[PET-OMat-S (machine-learned potential)] AuInTe2 (P21), Sb_{Te} defect (4-fold site), 1 in 16: ΔE_sub = 0.7 eV
[TM] Co2NiAgAl4 (Cmmm), Al_{Ni}^{0} defect, 32-atom cell: electronic DOS in a window of about ±0.4 eV centered on the Fermi energy = 0.483 states/eV per atom
[r2SCAN+rVV10] Sr2MnSi2O7 (P-421m): highest spin magnetic moment among all atomic sites = 4.212 μB
[GW (G0W0 from HSE06)] MgGeSn2O6 (R3), Ga_{Sn} defect (site 2 of 2), 1 in 8: calculated gap between the highest occupied and lowest unoccupied levels = 2.088 eV